DFT results

| crystal | symmetry | system | functional | remark | result |
|---|---|---|---|---|---|
| hydroxylated monoclinic ZrO2(-111), with 4.5 bridging OH per nm² | - | C atom (in C6H16HfN2; bonded to 3 H and N; one of 2 alike) of the adsorbed product of the step O-H* + O-Hf(NEtMe)3* → (O)2Hf(NEtMe)2* + HNEtMe (earlier: Hf(NEtMe)4 binds at O-H and loses NEtMe as HNEtMe), coverage 0.75 per nm² | r2SCAN on r2SCAN+rVV10 geometries | the product may have lower forms | net Bader charge of the carbon atom in the ground state 0.33 e; Bader charge of C with the core hole (hole charge included) -0.74 e; change in adsorbate Bader electron population from the ground state to the core-hole state (overestimates electron transfer) 0.15; range (max − min) of C 1s shifts over like atoms in the initial-state approximation 0.25 eV |
| Si(100)-(2×1), with one OH and one H on each dimer, and every OH on the same side of the row | - | C atom (in COS; bonded to O and S, and to Si of the surface) of reacted COS (inserted into a surface Si-Si bond), coverage 0.85 per nm² | r2SCAN on r2SCAN+rVV10 geometries | the surface is metastable, as it has a lower form; other products may be lower; less sure, as electrons probably drifted into a level that the hole pulls down | Bader charge of C with the core hole (hole charge included) -0.83 e; change in adsorbate Bader electron population from the ground state to the core-hole state (overestimates electron transfer) 0.68 |
| Si₀.₅Ge₀.₅(100)-(2×1) slab whose dimer atoms each carry one H | - | C atom (in C2H5Zn; bonded to 2 H, C and Zn) of the adsorbed product of the step Si-H* + ZnEt2 → Si-ZnEt* + C2H6, adsorbed at a surface density of 0.82 × 10¹⁴ per cm² | r2SCAN on r2SCAN+rVV10 geometries | one random arrangement of the alloy; the product may have lower forms | net Bader charge of the carbon atom in the ground state -0.29 e; Bader charge of C with the core hole (hole charge included) -1.15 e; change in adsorbate Bader electron population from the ground state to the core-hole state (overestimates electron transfer) 0.44 |
| amorphous InGaZnO₄ surface with OH at an areal density of 6.9 nm⁻² | - | C atom (in C7H11NZr; bonded to H, 2 C and Zr; one of 5 alike) of the adsorbed product of the step O-H* + O-Zr(C5H5)(NMe2)2* → (O)2Zr(C5H5)(NMe2)* + HNMe2 (earlier: ZrCp(NMe2)3 binds at O-H and loses NMe2 as HNMe2), adsorbed at a surface density of 0.86 × 10¹⁴ per cm² | r2SCAN on r2SCAN+rVV10 geometries | one small patch, and a learned potential made the glass; the surface is metastable, as it has a lower form; the product may have lower forms | net Bader charge of the carbon atom in the ground state -0.15 e; Bader charge of C with the core hole (hole charge included) -1.27 e; change in adsorbate Bader electron population from the ground state to the core-hole state (overestimates electron transfer) 0.22; range (max − min) of C 1s shifts over like atoms in the initial-state approximation 0.09 eV |
| clean (1̄11)-oriented monoclinic HfO₂ surface | - | C atom (in C3H7O; bonded to H, O and 2 C) of the adsorbed product of the step Ti(OiPr)4 → Ti(OiPr)3* + OiPr*, adsorbed at a surface density of 0.76 × 10¹⁴ per cm² | r2SCAN on r2SCAN+rVV10 geometries | the product may have lower forms | net Bader charge of the carbon atom in the ground state 0.69 e; Bader charge of C with the core hole (hole charge included) -0.48 e; change in adsorbate Bader electron population from the ground state to the core-hole state (overestimates electron transfer) 0.17 |
| Mo(110), with half a layer of O in threefold hollows (2×1) | - | C atom (bonded to 3 H and C; one of 4 alike) of intact adsorbed Si(OEt)4, coverage 0.89 per nm² | r2SCAN on r2SCAN+rVV10 geometries | at best metastable, as a reacted form is lower; the hole is probably overscreened in this small cell | Bader charge of C with the core hole (hole charge included) -1.13 e; change in adsorbate Bader electron population from the ground state to the core-hole state (overestimates electron transfer) 0.24 |
| hydroxylated hexagonal (wurtzite) ZnO(101̄0) with terminal OH at 3.0, bridging OH at 3.0 and H₂O at 3.0 per nm² | - | C atom (in C8H25HfN4; bonded to 3 H and N; one of 8 alike) of reacted Hf(NMe2)4 (turned into C8H25HfN4 (with H from the slab, on O)), adsorbed at a surface density of 0.75 × 10¹⁴ per cm² | r2SCAN on r2SCAN+rVV10 geometries | other products may be lower | net Bader charge of the carbon atom in the ground state 0.42 e; Bader charge of C with the core hole (hole charge included) -0.73 e; change in adsorbate Bader electron population from the ground state to the core-hole state (overestimates electron transfer) 0.11; range (max − min) of C 1s shifts over like atoms in the initial-state approximation 0.54 eV |
| Ru(0001), with a quarter layer of O in hcp hollows (2×2) | - | C atom (bonded to 2 H, C and Si) of intact adsorbed Si(nPr)(OMe)3, coverage 0.57 per nm² | r2SCAN on r2SCAN+rVV10 geometries | - | net Bader charge of the carbon atom in the ground state -0.76 e; Bader charge of C with the core hole (hole charge included) -1.42 e; change in adsorbate Bader electron population from the ground state to the core-hole state (overestimates electron transfer) 0.24 |
| amorphous Al₂O₃ surface with OH at an areal density of 7.2 nm⁻² | - | C atom (bonded to 3 H and C; one of 8 alike) of intact adsorbed Hf(NEt2)4, adsorbed at a surface density of 0.45 × 10¹⁴ per cm² | r2SCAN on r2SCAN+rVV10 geometries | one small patch, and a learned potential made the glass; the surface is metastable, as it has a lower form; at best metastable, as a reacted form is lower | net Bader charge of the carbon atom in the ground state 0.04 e; Bader charge of C with the core hole (hole charge included) -1.09 e; change in adsorbate Bader electron population from the ground state to the core-hole state (overestimates electron transfer) 0.06; range (max − min) of C 1s shifts over like atoms in the initial-state approximation 0.71 eV |
| chlorine-terminated (101) surface of α-cristobalite SiO₂ with 4.9 Cl atoms/nm² | - | C atom (in C2H6Ga; bonded to 3 H and Ga; one of 2 alike) of reacted GaMe3 (split into C2H6ClGa (with Cl from the slab, with no bond to the surface) and CH3 (on Si)), adsorbed at a surface density of 0.61 × 10¹⁴ per cm² | r2SCAN on r2SCAN+rVV10 geometries | other products may be lower | net Bader charge of the carbon atom in the ground state -0.42 e; Bader charge of C with the core hole (hole charge included) -1.24 e; change in adsorbate Bader electron population from the ground state to the core-hole state (overestimates electron transfer) 0.15 |
| clean AlN(101̄0) surface | - | C atom (bonded to 2 H, C and Al; one of 2 alike) of intact adsorbed AlEt3, adsorbed at a surface density of 1.08 × 10¹⁴ per cm² | r2SCAN on r2SCAN+rVV10 geometries | partly dissociated, with a bond stretched by over 18%; at best metastable, as a reacted form is lower | net Bader charge of the carbon atom in the ground state -0.61 e; Bader charge of C with the core hole (hole charge included) -1.30 e; change in adsorbate Bader electron population from the ground state to the core-hole state (overestimates electron transfer) 0.14; range (max − min) of C 1s shifts over like atoms in the initial-state approximation 0.14 eV |
| an extra C atom in amorphous MoN | - | in one cell, at the most stable site, with nearby atoms Mo 2.07, Mo 2.10, Mo 2.13, Mo 2.17, Mo 2.22, Mo 2.29 Å away | r2SCAN | a learned potential made the glass | Bader effective charge of C -1.47 e; estimated carbon partial volume v_C 3.4 Å3; largest displacement magnitude among host atoms (on N) 0.29 angstrom |
| adsorbate-free W(110) | - | C atom (bonded to H and 2 C, and to 2 W of the surface; C-C 1.44 to 1.46 Å, C-surface W 2.54 to 2.62 Å) of intact adsorbed benzotriazole, adsorbed at a surface density of 0.88 × 10¹⁴ per cm² | r2SCAN on r2SCAN+rVV10 geometries | - | net Bader charge of the carbon atom in the ground state -0.18 e; Bader charge of C with the core hole (hole charge included) -1.23 e; change in adsorbate Bader electron population from the ground state to the core-hole state (overestimates electron transfer) 0.86 |
| 4H-silicon carbide | - | O at an interstitial site paired with a Mg substitutional on Si (Oᵢ–Mg_{Si}), 4H host, complex of charge -2 spanning the Si site (4 C atoms 1.88–1.89 Å away) and the C site (4 Si atoms 1.88–1.90 Å away) | r2SCAN | - | mean QTAIM charge q(C) of 2 atoms 3.1 Å from the centre of the defect -2.75 e; Bader charge on a single Si atom at 3.1 Å from the defect centre 2.74 e; Bader charge on a single Si atom at 3.6 Å from the defect centre 2.75 e; Bader charge on a single C atom at 3.9 Å from the defect centre -2.75 e; Bader charge on a single Si atom at 3.9 Å from the defect centre 2.75 e |
| tantalum mononitride | #189 | one C atom captured by the N monovacancy, C coordinated by 5 Ta | r2SCAN | - | net Bader charge of carbon -1.76 e; Bader atomic volume of carbon 10.7 Å3 |
| H–Ge(100)(2×1) with one Ge–H bond per dimer atom | - | C atom (in C2H6In; bonded to 3 H and In; one of 2 alike) of the adsorbed product of the step Ge-H* + InMe3 → Ge-InMe2* + CH4, adsorbed at a surface density of 0.78 × 10¹⁴ per cm² | r2SCAN on r2SCAN+rVV10 geometries | the product may have lower forms | net Bader charge of the carbon atom in the ground state -0.36 e; Bader charge of C with the core hole (hole charge included) -1.20 e; change in adsorbate Bader electron population from the ground state to the core-hole state (overestimates electron transfer) 0.32 |
| clean TiN(100) surface | - | C atom (in C12H29N3Ta; bonded to 3 H and C; one of 7 alike) of the adsorbed product of the step Ta(NtBu)(NEt2)3 → Ta(NtBu)(NEt2)2* + NEt2*, adsorbed at a surface density of 0.86 × 10¹⁴ per cm² | r2SCAN on r2SCAN+rVV10 geometries | the product may have lower forms | net Bader charge of the carbon atom in the ground state 0.00 e; range (max − min) of C 1s shifts over like atoms in the initial-state approximation 0.36 eV |
| bare rutile TiO2(110) | - | C atom (in C2H6Al; bonded to 3 H and Al; C-Al 1.98 Å) of the adsorbed product of the step AlMe3 → AlMe2* + Me*, coverage 0.87 per nm² | r2SCAN on r2SCAN+rVV10 geometries | the product may have lower forms | net Bader charge of the carbon atom in the ground state -0.63 e; Bader charge of C with the core hole (hole charge included) -1.33 e; change in adsorbate Bader electron population from the ground state to the core-hole state (overestimates electron transfer) 0.11 |
| bare diamond(100), with symmetric dimers (2×1) | - | C atom (in C2H6ClSi; bonded to 3 H and Si; one of 2 alike) of reacted SiMe3Cl (split into C2H6ClSi (on C) and CH3 (on C)), coverage 0.99 per nm² | r2SCAN on r2SCAN+rVV10 geometries | other products may be lower | net Bader charge of the carbon atom in the ground state -0.82 e; Bader charge of C with the core hole (hole charge included) -1.41 e; change in adsorbate Bader electron population from the ground state to the core-hole state (overestimates electron transfer) 0.18; range (max − min) of C 1s shifts over like atoms in the initial-state approximation 0.06 eV |
| β-Si₃N₄ (0001) surface without adsorbates | - | C atom (in C10H29N5Ta; bonded to 2 H and N, and to Si of the surface) of reacted Ta(NMe2)5 (split into C8H23N4Ta (on N and Si), H (on N) and C2H6N (on Si)), adsorbed at a surface density of 0.67 × 10¹⁴ per cm² | r2SCAN on r2SCAN+rVV10 geometries | the surface is metastable, as it has a lower form; other products may be lower | net Bader charge of the carbon atom in the ground state -0.33 e; Bader charge of C with the core hole (hole charge included) -1.00 e; change in adsorbate Bader electron population from the ground state to the core-hole state (overestimates electron transfer) 0.23 |
| excess carbon atom in a-Ti₃₅Al₁₅N₅₀ | - | in one cell, at the most stable site, with nearby atoms Ti 2.04, Al 2.07, Ti 2.13, Ti 2.14, Ti 2.24, Ti 2.25 Å away | r2SCAN | a most stable site has a host atom moved to another place, and a lower one may have been missed; a learned potential made the glass | Bader effective charge of C -2.25 e; estimated carbon partial volume v_C 1.8 Å3; largest displacement magnitude among host atoms (on N) 2.59 angstrom |
| adsorbate-free Ir(111) | - | C atom (bonded to 3 H and C; one of 4 alike) of intact adsorbed Hf(NEtMe)4, adsorbed at a surface density of 0.63 × 10¹⁴ per cm² | r2SCAN on r2SCAN+rVV10 geometries | - | net Bader charge of the carbon atom in the ground state 0.00 e; range (max − min) of C 1s shifts over like atoms in the initial-state approximation 0.41 eV |
| adsorbate-free Cu(111) | - | C atom (in C2H5N; bonded to 3 H and N) of the adsorbed product of the step NMe2* → MeN=CH2* + H* (earlier: NMe2 is adsorbed alone), adsorbed at a surface density of 1.14 × 10¹⁴ per cm² | r2SCAN on r2SCAN+rVV10 geometries | the product may have lower forms | net Bader charge of the carbon atom in the ground state 0.32 e; Bader charge of C with the core hole (hole charge included) -0.80 e; change in adsorbate Bader electron population from the ground state to the core-hole state (overestimates electron transfer) 0.49 |
| adsorbate-free CoSi₂(111) cut to expose an intact Si-Co-Si sandwich layer | - | C atom (bonded to H and 2 C; one of 4 alike) of intact adsorbed ZrCp(NMe2)3, adsorbed at a surface density of 0.91 × 10¹⁴ per cm² | r2SCAN on r2SCAN+rVV10 geometries | partly dissociated, with a bond stretched by over 18%; the hole is probably overscreened in this small cell; a charge-transfer final state, so the main line may lie higher | Bader charge of C with the core hole (hole charge included) -1.26 e; change in adsorbate Bader electron population from the ground state to the core-hole state (overestimates electron transfer) 0.69 |